Simulation summary

According to optB88-vdW on rev-vdW-DF2 geometries, an ordered monolayer of the phosphonic acid C18H39O3P (R-PO(OH)2 → RPO3H* + ½ H2, R = octadecyl) on bare Cu(111) substrate (areal density 4.55 nm⁻², 1-molecule supercell) (remark: not checked against measurements) has a monolayer formation energy per molecule from the uncoated substrate and the vapor (negative values favorable) of -3.50 eV.